Computed values

Ce-substituted HfO2 (monoclinic, P21/c) with a Ce cation fraction of 9.38%, stress-free, one quasi-random Hf29Ce3O64 cell
functional: HSE06 on r2SCAN+rVV10 geometries
remark: not checked against measurements
highest filled level relative to the polar Pca21 phase's (aligned at the anions): 0.01 eV
lowest empty level relative to the polar Pca21 phase's (aligned at the anions): 0.11 eV

face-centred cubic copper with a clean, flat (100) surface, primitive surface cell
functional: PBEsol + Boltzmann transport
remark: the same calculation in r2SCAN missed its lab check
diffuseness 1 - p of electron scattering (share of drift momentum lost, 0 if specular): 0.005
added resistivity times thickness per surface of a thick film: 0.06 μΩ cm nm
diffuseness 1 - p of electron scattering (share of drift momentum lost, 0 if specular) (before relaxation): 0.004
added resistivity times thickness per surface of a thick film (if it were fully diffuse): 11.47 μΩ cm nm